Computed values

Substitutional cadmium on the gallium site (Cd_Ga) in MgGaAlO4 (magnesium gallium aluminum oxide) (space group C2/m) (1/6 substitution) was studied in EV93, where its M_tot per cell equals 0.997 Bohr magnetons and its maximum local spin moment equals 0.214 Bohr magnetons.

Within r²SCAN+D3(BJ), a neutral vacancy on the hafnium sublattice (V_Hf) in Hf2PtS6 (hafnium platinum sulfide) (space group P-3m1) (supercell of 36 atoms) (remark: doubtful: the moment doesn't fit the electron count, so bands are partly filled on this k-mesh) is found to have a M_tot per cell of 2.938 Bohr magnetons and a maximum local spin moment of 0.453 Bohr magnetons.

Within DFT-r2SCAN, substitutional lead on the silver site (Pb_Ag) in Ag3TaSSe3 (space group R3m) (1/12 substitution) is found to have a M_tot per cell of 1 Bohr magnetons and a maximum local spin moment of 0.220 Bohr magnetons.

Within SCAN, substitutional molybdenum on the tin site (Mo_Sn) in L12 Pd3Sn (1/8 substitution) (remark: doubtful: the moment doesn't fit the electron count, so bands are partly filled on this k-mesh) is found to have a M_tot per cell of 1.483 Bohr magnetons and a maximum local spin moment of 1.192 Bohr magnetons.

Within r²SCAN+D3(BJ), the neutral oxygen self-interstitial (O_i) in YCuO3 (yttrium copper oxide) (space group Pnma) (supercell of 40 atoms) is found to have a M_tot per cell of 0.000 Bohr magnetons and a maximum local spin moment of 0.456 Bohr magnetons.

Within MS-B86bl, substitutional oxygen on the nitrogen site (O_N) (next to 2 Fe) in Ac2FeN3 (actinium iron nitride) (space group Immm) (1/18 substitution) (remark: doubtful) is found to have a M_tot per cell of 0.002 Bohr magnetons and a maximum local spin moment of 2.438 Bohr magnetons.

Substitutional cobalt on the magnesium site (Co_Mg) in chalcopyrite magnesium silicon phosphide (1/16 substitution) was studied in DFT (LDA), where its M_tot per cell equals 3 Bohr magnetons and its maximum local spin moment equals 1.946 Bohr magnetons.

Within DFT-HSE06, substitutional gold on the zirconium site (Au_Zr) in BaZrO3 (barium zirconate) (space group I4/mcm) (1/8 substitution) (remark: doubtful) is found to have a M_tot per cell of 0.500 Bohr magnetons and a maximum local spin moment of 0.233 Bohr magnetons.